Simulation summary

Within r2SCAN+rVV10, the band of the Mo-F stretch of F bonded to Mo (the lower in wavenumber of 2 such; one mode per cell) at the reacting site after the step O-H* + MoF6 → O-MoF5* + HF on hydroxylated α-Al$_{2}$O$_{3}$(0001) (15.3 bridging OH/nm²) (slab model with a cell area of 1.4 nm²) (remark: not checked against measurements; the product may have lower forms; less sure, as it couples to atoms that were held) is found to have an IR intensity per cell from the dynamic dipole normal to the surface of 6.1 km/mol. a single S-for-Mo substitution in the uppermost atomic plane of Mo(111) was studied in rev-vdW-DF2, where its vertical position of S above the clean surface's outermost atoms equals 0.04 angstrom, its distance of S from the ideal lattice position equals 0.04 angstrom, its nearest-neighbor S–Mo distance equals 2.49 angstrom, its Bader charge on S equals -0.89 e and its maximum host-atom displacement equals 0.08 angstrom. A titanium monovacancy adjacent to carbon at an interstitial site in Al$_{2}$Ti (No. 65) (a < b setting) was studied in LAK + defect scattering theory (remark: not checked against measurements), where its isotropic average of the dilute-limit defect resistivity per at.% equals 49.8 μΩ cm per at.%. Within detailed balance with unit sticking on RPBE//rev-vdW-DF2, AlCl3(ads) on RuAl(110) with Al/Ru termination (remark: the same calculation in rev-vdW-DF2 missed its lab check on binding energies) is found to have a lg(k$_{des}$/s⁻¹) at T = 200 °C of 4.2, a lg(k$_{des}$/s⁻¹) at T = 300 °C of 6.3 and a lg(k$_{des}$/s⁻¹) at T = 400 °C of 7.7.